Crystal; Symmetry; Case; Method; Result; observed
YSb2O4Cl; P4/mmm; -; DFT (PBEsol); bulk modulus K 87 GPa; -
Br1 F1 O2; #9; at 2 GPa; vdW-DF-cx; volume per atom 13.7 Å3/atom; -
potassium aluminum oxide (KAlO₂); #61; +1.6% biaxial strain in the (001) plane; DFT (PBEsol); "mean high-frequency relative permittivity 2.755; directionally averaged long-wavelength refractive index 1.660"; unstrained KAlO2 (Pbca): refractive index = 1.603 (at 589 nm)
Ba2RuZnN; P4/mmm; -; SevenNet-0 (machine-learned potential); volume per atom 27.8 Å3/atom; -
tantalum molybdenum silicide (TaMoSi₂); #166; -; DFT (PBEsol); E_form 0.08 eV atom⁻¹; -
Fe9Al2In; P-3m1; -; DFT (PBEsol); volume per atom 12.2 Å3/atom; -
ordered Cd₀.₆Hg₀.₄Se₀.₆Te₀.₂S₀.₂; #8; -; PET-OMat-S (machine-learned potential); bulk modulus K 42 GPa; -
lithium cadmium indium selenide (LiCdInSe₃); #8; +3% biaxial strain in the (010) plane; DFT (PBEsol); volume per atom 27.5 Å3/atom; -